First-principles data

EAM (force field) run on trigonal Ag8Cu7Al (P3m1), -1.5% axial strain in the [11-20] direction finished: strain energy per atom = 1.065 meV per atom, axial stress under uniaxial loading (tensile positive) = -1.546 GPa
PBEsol run on rhombohedral ordered CoGe0.25Si0.75 (R3), +1% isotropic strain within the (0001) plane finished: strain energy per atom = 2.741 meV per atom, mean biaxial stress (tension positive) = 4.018 GPa
PBEsol run on rhombohedral Pb4SnS4Te (R3m), +1.5% axial strain in the [010] direction finished: strain energy per atom = 1.151 meV per atom, axial stress under uniaxial loading (tensile positive) = 0.913 GPa
SevenNet-0+D3(BJ) (machine-learned potential) run on orthorhombic ordered Ga0.25Al0.75P0.25Sb0.25As0.5 (Amm2), +3.6% isotropic strain within the (001) plane finished: strain energy per atom = 15.49 meV per atom, mean biaxial stress (tension positive) = 2.905 GPa
PET-OMat-S+D3(BJ) (machine-learned potential) run on rhombohedral ordered Mg0.5Cd0.5S0.5Se0.5 (R3m), +2.25% strain along the [11-20] axis, no transverse cell relaxation finished: strain energy per atom = 3.187 meV per atom, axial stress under uniaxial loading (tensile positive) = 1.740 GPa
PBE+D3 run on orthorhombic ZnSnCSe (I212121), +1.5% strain along the [010] axis, no transverse cell relaxation finished: strain energy per atom = 1.777 meV per atom, axial stress under uniaxial loading (tensile positive) = 1.792 GPa
RPBE run on cubic ordered In0.25Ga0.75Sb (P-43m), -2.25% isotropic strain within the (111) plane finished: strain energy per atom = 9.912 meV per atom, mean biaxial stress (tension positive) = -2.223 GPa
PBE+D3 run on monoclinic SiO2 (C2/c), -2.25% isotropic strain within the (001) plane finished: strain energy per atom = 4.504 meV per atom, mean biaxial stress (tension positive) = -1.946 GPa
rigid-ion Morse (force field) run on orthorhombic Ti2Sn3O10 (Cmmm), +1.5% shear deformation between [001] and [010] finished: strain energy per atom = 0.902 meV per atom, τ = 1.701 GPa
MACE-MPA-0 (machine-learned potential) run on trigonal NbW2Mo3C6 (P3m1), +4.5% strain along the [11-20] axis, no transverse cell relaxation finished: strain energy per atom = 37.34 meV per atom, axial stress under uniaxial loading (tensile positive) = 24.33 GPa
r2SCAN run on rhombohedral NaTaN2 (R-3m), +3% isotropic strain within the (0001) plane finished: strain energy per atom = 32.50 meV per atom, mean biaxial stress (tension positive) = 13.82 GPa
PET-OMat-S+D3(BJ) (machine-learned potential) run on tetragonal Cs2SnBrClI4 (I4mm), +1.5% isotropic strain within the (001) plane finished: strain energy per atom = 0.887 meV per atom, mean biaxial stress (tension positive) = 0.231 GPa
PBEsol run on rhombohedral YLuO3 (R3c), +0.75% axial strain in the [11-20] direction finished: strain energy per atom = 0.491 meV per atom, axial stress under uniaxial loading (tensile positive) = 1.470 GPa
PBEsol run on rhombohedral YAl3O6 (R3), +2.4% strain along the [0001] axis, no transverse cell relaxation finished: strain energy per atom = 4.870 meV per atom, axial stress under uniaxial loading (tensile positive) = 7.132 GPa
SevenNet-0 (machine-learned potential) run on trirutile-type MgTa2O6, -0.8% axial strain in the [001] direction finished: strain energy per atom = 0.613 meV per atom, axial stress under uniaxial loading (tensile positive) = -2.091 GPa
PET-OMat-S (machine-learned potential) run on WSe2, sheet, +3% biaxial strain in its plane finished: strain energy per atom = 23.73 meV per atom, mean in-plane 2D stress (positive = tensile) = 3.798 N/m